Task: estimate the r2SCAN molecular dynamics result for one impact of a neutral 25 eV Cl atom on clean (110)-oriented tungsten surface (incident along the normal, on a line that passes 0.87 Å from W at the top and 0.84 Å from W 2.1 Å below the top, slab at 0 K) (remark: not checked against measurements; one trajectory, not a mean).
Answer: kinetic energy of the reflected Cl 14.20 eV, share of its energy that the reflected Cl keeps 56.8 %, exit angle of the reflected Cl (from the normal) 48 degrees and scattering angle of the reflected Cl (from its incident direction) 132 degrees

Task: estimate the r2SCAN molecular dynamics result for one impact of a neutral 5 eV Cl atom on bare m-HfO2(-111) surface (incident along the normal, aimed at a point 0.1 Å from the highest Hf atom, on a line that passes 1.69 Å from O at the top and 0.10 Å from Hf 0.9 Å below the top, slab at 0 K) (remark: not checked against measurements; one trajectory, not a mean).
Answer: kinetic energy of the reflected Cl 1.32 eV, share of its energy that the reflected Cl keeps 26.5 %, exit angle of the reflected Cl (from the normal) 14 degrees and scattering angle of the reflected Cl (from its incident direction) 166 degrees